With HSE06-D3(BJ)//r²SCAN+rVV10, we obtain for the reaction [C2H3O2]* + Hf(OiPr)4 → OiPr* + [C2H3O2]Hf(OiPr)3 (Hf(OiPr)4 = tetraisopropoxohafnium) at a full inhibitor layer of acetic acid (bound by AcOH + OH* → C2H3O2* + H2O; 3.4 per nm²) on a-SiO₂ slab with 4.1 surface OH per nm² (in-plane cell area 1.45 nm²) (remark: not checked against measurements; an unconfirmed saddle; one patch of a glass that a learned potential made; the slab has a lower form) a transition-state level, with the zero of energy at the separated reactants of -0.61 eV and an activation energy from the adsorbed state of 0.83 eV.